First-principles data

clean (110) surface of tungsten, MoCl5 adsorbed on a full inhibitor layer of benzenethiol (bound by PhSH → C6H5* + S* + ½ H2; 2.0 per nm²), 1.48 nm² surface unit cell / transition-state theory on optB88-vdW//r2SCAN+rVV10 (remark: not checked against measurements; the inhibitors move aside, over an unknown barrier; with estimated vibrations) / Arrhenius activation energy of molecular desorption (400 °C): 1.72 eV / log10 of the rate constant of molecular desorption in s⁻¹ (250 °C): 2.1 / log10 of the rate constant of molecular desorption in s⁻¹ (400 °C): 5.8 / log10 of the rate constant of molecular desorption in s⁻¹ (550 °C): 8.1
a-Si$_3$N$_4$ surface bearing 4.3 NH$_2$ groups and 4.3 NH groups per nm², MoO2Cl2 adsorbed on a full inhibitor layer of benzotriazole (bound by benzotriazole + NH2* → C6H4N3* + NH3; 3.4 per nm²), 1.16 nm² surface unit cell / transition-state theory on ωB97M-V//r2SCAN+rVV10 (remark: not checked against measurements; one patch of a glass that a learned potential made; the slab has a lower form; with estimated vibrations) / Arrhenius activation energy of molecular desorption (400 °C): 0.88 eV / log10 of the rate constant of molecular desorption in s⁻¹ (250 °C): 9.2 / log10 of the rate constant of molecular desorption in s⁻¹ (400 °C): 11.1 / log10 of the rate constant of molecular desorption in s⁻¹ (550 °C): 12.3
non-crystalline Al$_2$O$_3$ with 7.2 surface OH groups per square nanometer, Mo(CO)6 adsorbed on a full inhibitor layer of ethanol (bound by EtOH + OH* → C2H5O* + H2O; 5.4 per nm²), 1.11 nm² surface unit cell / transition-state theory on ωB97M-V//r2SCAN+rVV10 (remark: not checked against measurements; one patch of a glass that a learned potential made; the slab has a lower form; with estimated vibrations) / Arrhenius activation energy of molecular desorption (250 °C): 0.55 eV / log10 of the rate constant of molecular desorption in s⁻¹ (150 °C): 9.9 / log10 of the rate constant of molecular desorption in s⁻¹ (250 °C): 11.2 / log10 of the rate constant of molecular desorption in s⁻¹ (350 °C): 12.0
non-crystalline SiO$_2$ with an areal fluorine density of 4.1 atoms nm⁻², tricarbonyl(trimethylenemethane)ruthenium adsorbed, 1.45 nm² surface unit cell / transition-state theory on rev-vdW-DF2//r2SCAN+rVV10 (remark: not checked against measurements; one patch of a glass that a learned potential made; the slab has a lower form) / Arrhenius activation energy of molecular desorption (250 °C): 0.46 eV / log10 of the rate constant of molecular desorption in s⁻¹ (150 °C): 11.7 / log10 of the rate constant of molecular desorption in s⁻¹ (250 °C): 12.8
bare amorphous HfO$_2$ surface, MoCl5 adsorbed on a full inhibitor layer of (dimethylamino)trimethylsilane (bound by SiMe3(NMe2) → SiC3H9* + C2H6N*; 0.8 per nm²), 1.19 nm² surface unit cell / transition-state theory on HSE06-D3(BJ)//r2SCAN+rVV10 (remark: not checked against measurements; one patch of a glass that a learned potential made; with estimated vibrations) / Arrhenius activation energy of molecular desorption (400 °C): 3.39 eV / log10 of the rate constant of molecular desorption in s⁻¹ (250 °C): -15.9 / log10 of the rate constant of molecular desorption in s⁻¹ (400 °C): -8.6 / log10 of the rate constant of molecular desorption in s⁻¹ (550 °C): -4.0
clean (0001) surface of ruthenium, MoCl5 adsorbed on a full inhibitor layer of butanethiol (bound by BuSH → C4H9S* + ½ H2; 5.7 per nm²), 1.57 nm² surface unit cell / transition-state theory on r2SCAN+rVV10 (remark: not checked against measurements; each molecule is taken to wait as the bound ion; the adsorbed precursor is ionized, so this holds only at about one per cell; with estimated vibrations) / Arrhenius activation energy of molecular desorption (400 °C): 1.47 eV / log10 of the prefactor of molecular desorption in s⁻¹ (400 °C): 16.8 / log10 of the rate constant of molecular desorption in s⁻¹ (250 °C): 2.7 / log10 of the rate constant of molecular desorption in s⁻¹ (400 °C): 5.8 / log10 of the rate constant of molecular desorption in s⁻¹ (550 °C): 7.8
bare Cu(111), acetone adsorbed, 0.88 nm² cell / transition-state theory on optB88-vdW//r2SCAN+rVV10 (remark: not checked against measurements) / Arrhenius activation energy of molecular desorption (250 °C): 0.40 eV / log10 of the rate constant of molecular desorption in s⁻¹ (150 °C): 10.9 / log10 of the rate constant of molecular desorption in s⁻¹ (250 °C): 11.8 / log10 of the rate constant of molecular desorption in s⁻¹ (350 °C): 12.4 / log10 of the rate constant of molecular desorption in s⁻¹ (450 °C): 12.8